DFT results

CrAgSe2 (R3m), neutral point defect F_i, 28-atom simulation cell, +1% equibiaxial strain parallel to (0001) | DFT (LDA) | theoretical HOMO-LUMO gap: 0.000 eV
Mo2W3Si10(001) surface (C2/m), 14.8-Å-thick slab | DFT-PBEsol | average nearest-neighbor distance: 2.559 angstrom | vertical distance between the film's topmost and bottommost nuclei: 13.57 angstrom | separation of the closest pair of atoms: 2.512 angstrom
Hf2SrBaO6 (Amm2) | r²SCAN+D3(BJ) (remark: doubtful) | volume per atom: 14 Å³/atom
galena (PbS) (Fm-3m), (110) surface, 18.8 Å film | DFT-HSE06 | theoretical lowest direct bandgap: 0.515 eV [measured: bulk PbS (rocksalt, Fm-3m): smallest direct gap 0.41 eV (300 K)]
Ta2O5(110) surface (Cmmm), 11.1-Å-thick slab | optB88-vdW (remark: doubtful: it includes the strain energy of another functional's geometry) | γ_surf: 0.8 J/m^2
HgCdTe2, (11-20) slab, ~9 Å slab cut parallel to {110} of the cubic parent structure, with S occupying the outermost Te sites | DFT-PBEsol | EA: 4.9 eV
YAlO3 (R32), Hf substituting for Y, 1 in 8 | SCAN | cell spin magnetic moment: 1 Bohr magnetons | maximum local spin moment: 0.438 Bohr magnetons
Al2Ga2N3P (P3m1), neutral point defect Li_i, 32-atom supercell | DFT-PBEsol | largest displacement magnitude among host-lattice atoms: 0.223 angstrom
Al4InP3As2(010) surface (Cm), 8.0-Å-thick slab | DFT-HSE06 | theoretical Eg: 2.1 eV
wurtzite AlN (P63mc), neutral N vacancy, 36-atom cell | SCAN | cell spin magnetic moment: 1 Bohr magnetons | maximum local spin moment: 0.044 Bohr magnetons
Sn3S5Se (R3), sheet, 3 layers | HSE06@PBE (remark: doubtful) | EA: 5.2 eV
TiZrO4(100) surface (C2/m), 12.1-Å-thick slab | MS2 | VBM depth below vacuum: 7.5 eV
SnAgAu2(001) surface (Cmcm), 12.3-Å-thick slab | LDA (VWN) (remark: doubtful: it includes the strain energy of another functional's geometry) | γ_surf: 0.8 J/m^2
YB6 (Pm-3m), point defect Ca_Y, substituted fraction x = 1/4 | DFT-PBEsol | electronic DOS in a window of about ±0.4 eV centered on the Fermi energy: 0.108 states/eV per atom
SnTaS3Se (Pm), 2D form, 2-layer-thick film | DFT (LDA) | electronic DOS in a window of about ±0.2 eV centered on the Fermi energy: 0.373 states/eV per atom
Mg4TeSe3 (P-43m), point defect As_Se, substituted fraction x = 1/12 | MACE-MPA-0 (machine-learned potential) | ΔE_sub: 1.8 eV
NiPd (P-6m2) | MEAM (force field) | single-crystal elastic constant C44: 52.37 GPa | ν_VRH: 0.340 | longitudinal sound velocity vl (polycrystalline): 5.141 km/s | aggregate shear-wave velocity VS: 2.532 km/s | θD^el: 358.0 K
Ga2NAs(11-20) surface (R3m), 5.4-Å-thick slab | DFT-PBE | VBM depth below vacuum: 4.8 eV
AlScGaInO6 (Cm) | SevenNet-0 (machine-learned potential) | aggregate shear-wave velocity VS: 3.498 km/s | θD^el: 506.2 K
Al | DFT-PBEsol | electronic DOS in a window of about ±0.2 eV centered on the Fermi energy: 0.390 states/eV per atom | average band velocity magnitude at EF: 14.96 10⁵ m/s
GeSi3O8 (Cmmm), Ag substituting for Si (site 1 of 2), 1 in 6 | DFT-r2SCAN (remark: doubtful) | theoretical maximum gap around the Fermi energy: 2.733 eV
Ti4CN (Cmmm) | DFT-r2SCAN | electronic DOS in a window of about ±0.4 eV centered on the Fermi energy: 0.499 states/eV per atom
Zr2GeSi3N8 (Pm) | MACE-MPA-0 (machine-learned potential) | volume per atom: 12 Å³/atom
AlInP2 (P3m1) | DFT-PBEsol | directional harmonic mean hole mass ⟨1/mh*⟩⁻¹: 0.296 m_0